First-principles data

T2-MgAl2C2 (space group P-3m1, no. 164) by r²SCANh (remark: without LO-TO splitting) => maximum zone-center phonon frequency (no LO-TO splitting) 665 cm^-1
NaAgCu2O4 (space group C2/m) by r²SCAN+U => modulus of rigidity 26 GPa, Young's modulus (Y) 68 GPa
BaLaThCu2AuBi4 (space group Cc) by DFT-r2SCAN => modulus of rigidity 37 GPa, Young's modulus (Y) 93 GPa
RbTlZnSiTe4 (space group C2/c, no. 15), temperature: 300 by DFT-r2SCAN => phonon thermal conductivity κph in the direction where it is highest, from the Boltzmann equation with r2SCAN at 300 K 0.27 W/m-K, average lattice thermal conductivity κL at 300 K without isotope scattering (Boltzmann transport equation, r2SCAN) 0.23 W/m-K, relative weight of four-phonon processes in the scattering of heat-conducting phonons at 300 K (r2SCAN Boltzmann transport) 20.0 %, phonon mean free path at 50% cumulative lattice thermal conductivity at 300 K (BTE, r2SCAN) 13.1 nm, aa component of the lattice thermal conductivity tensor at 300 K (BTE with r2SCAN force constants) 0.27 W/m-K, κL along b at 300 K (r2SCAN, phonon BTE) 0.23 W/m-K
Bi2Hg3TaF12 (space group P-1) by r²SCAN+rVV10, for the best-conducting or the mean polarisation => Epl of the lowest plasmon mode (best-conducting or average polarization) 2.90 eV
chalcopyrite BeCN2 (space group I-42d), no spin by DFT-HSE06 => ΔHf -0.44 eV atom⁻¹
YCuGa6 intermetallic (space group P4/mmm, no. 123) by DFT-r2SCAN => calculated energy band gap 0.00 eV
La3CrS6 (lanthanum chromium sulfide) (space group Pnnm, no. 58) by DFT-r2SCAN => TDDFT absorption depth at 30.4 nm 59.8 nm, TDDFT absorption depth at 58.4 nm 10.8 nm, reflectivity at 30.4 nm (TDDFT) 0.73 %, reflectivity at 58.4 nm (TDDFT) 7.8 %
Pb2YAgTe4 (lead yttrium silver telluride) (space group Cmmm, no. 65) by r²SCAN+rVV10 => modulus of rigidity 22 GPa, Young's modulus (Y) 57 GPa
yttrium zirconate (space group P-1, no. 2) by DD-r²SCANH with spin-orbit coupling => energy by which the lowest direct gap exceeds the band gap with the DD-r2SCANH functional 0.07 eV
CaMnSi2O6 (space group C2/c) by r²SCAN+U => magnetization M 0.00 μ_B/atom
CsCuZnTiS4 (space group P2, no. 3) by HSEsol => cell volume per atom 27.0 Å³/atom
(001)-oriented Zr2SnGeTe2 surface (space group P4/nmm, no. 129) by DFT-r2SCAN => surface energy 0.26 J m⁻²
Ta2As (space group P4/nmm) by r²SCAN+rVV10, from the optical spectrum => Drude plasma energy ħω_p 4.55 eV
ZnSb2 (space group P41212), temperature: 300 by Boltzmann equation in r²SCAN => orientation-averaged phonon thermal conductivity at 300 K from r²SCAN Boltzmann transport calculations 6.43 W/m-K, κ_lat along the lowest-conductivity axis (T = 300 K, BTE, r²SCAN) 5.12 W/m-K, highest-to-lowest directional ratio of lattice thermal conductivity κl at 300 K obtained by solving the BTE with r2SCAN force constants 1.39, r2SCAN Boltzmann-equation mean phonon linewidth relative to frequency at 300 K 0.78 %, proportion of κL due to wave-like phonon tunnelling at 300 K (Boltzmann equation, r2SCAN) 1.51 %
PbPt2O6 (lead platinum oxide) (space group Pbcn, no. 60) by DFT-r2SCAN => magnetization M 0.00 μ_B/atom